DFT results

Crystal  Symmetry  System  Functional  Remark  Result
low-density a-InGaZnO₄ model with ρ = 5.24 g·cm⁻³  -  Ga atom (bonded to 4 O; 2.79 Å from the defect) at an O vacancy with one H 4.2 Å away (charge -1; as H on metal; the missing O was bonded to 2 In and 1 Zn; the metals nearest to the vacant site are In at 1.6 Å, In at 1.8 Å, Zn at 2.2 Å, Zn at 2.6 Å and In at 3.4 Å)  r2SCAN  such values missed their lab check; a learned potential made the glass; metals trap two of the electrons, and in HSE06 such forms are almost never as stable as charge +1  C_Q(⁷¹Ga) 20.5 MHz; electric field gradient asymmetry parameter 0.67
a-InGaZnO (In:Ga:Zn = 1:2:1)  -  O atom (bonded to 2 In, 1 Ga and 1 Zn at 1.92 to 2.54 Å), defect-free quenched configuration #7  LAK on r²SCAN geometries  such values missed their lab check; a learned potential made the glass  ¹⁷O C_Q -2.48 MHz
adsorbed Al(CH₃)₃ on Rh(111) bearing 1.3 preadsorbed 1,1,1,5,5,5-hexafluoroacetylacetonate (hfac) groups per nm²  -  1.57 nm² cell, hfac: hexafluoroacetylacetonate  optB88-vdW//rev-vdW-DF2  the same calculation in rev-vdW-DF2 missed its lab check on clean surfaces; an adsorbed state may be short-lived; the clean surface's cell may differ in width  shift in adsorption energy vs. the clean surface (positive if weaker) -0.22 eV
rock-salt magnesium oxide  -  Na_{Mg}-Li_{Mg} complex, charge -1, spin 1/2, about Cs symmetry, nucleus: O with 4 Mg at 2.00 to 2.05 Å, 1 Li at 2.11 Å and 1 Na at 2.20 Å, 3.27 Å from the atom with the most spin  r²SCAN on HSE06 geometries  HSE06, which gave the structure, may spread the hole too far; in a test radical the isotropic part was over 25% off the all-electron value  a_iso(¹⁷O) -8.04 MHz; uniaxial hyperfine constant b of the oxygen-17 nucleus (A∥ = a + 2b) -11.4 MHz
CuBr (bulk)  F-43m  etch reaction CuBr(s) + Hacac(g) → Cu(acac)(g) + HBr(g)  ωB97M-V//r²SCAN+rVV10  only r2SCAN+rVV10 has a lab check's verdict  ΔE_rxn per atom removed (overall reaction) 2.84 eV
clean anatase TiO₂(101) surface  -  Si atom (in Cl2HSi; bonded to H and 2 Cl, and to O of the surface) of reacted SiHCl3 (split into Cl2HSi (on O and Ti) and Cl (on Ti)), adsorbed at a surface density of 0.86 × 10¹⁴ per cm²  HSE06 ΔSCF on r²SCAN+rVV10 geometries  not checked against measurements; other products may be lower  ΔBE(Si 2p3/2) vs. Si bonded to H and 3 Cl in SiHCl₃(g) -1.28 eV
amorphous gallium-zinc oxide (5:1 Ga:Zn)  -  O atom (bonded to 3 Ga; to 2 Ga and 1 Zn without the defect; 2.50 Å from the defect) at interstitial H (charge -1; as H on metal; nearest metals Zn at 1.7 Å, Ga at 1.7 Å, Ga at 2.6 Å, Ga at 2.6 Å and Ga at 3.3 Å)  r2SCAN  not checked against measurements; a learned potential made the glass; usually not the lowest form at this charge; without the cell's charged background, about 0.2 eV higher per unit of positive charge; with the core hole its sign may differ  initial-state contribution to the O 1s binding energy shift from the average over O atoms in the defect-free film -0.33 eV; change in the atom's initial-state O 1s binding energy on introducing the defect -0.33 eV
I-adsorbed Si(111) (θ = 2.6 I/nm², clean starting surface: 2×2 with adatoms and rest atoms)  -  reaction 1/2 I2(g) → I(surface), 1.53 nm² supercell  RPBE//r²SCAN+rVV10  r2SCAN+rVV10 missed its lab check on metals; a rebuilt layer, which a real surface needn't reach  average ΔE of reaction over the coverage range from zero to the present coverage -1.58 eV; mean ΔE_rxn from 1.3 nm⁻² up to this coverage -1.57 eV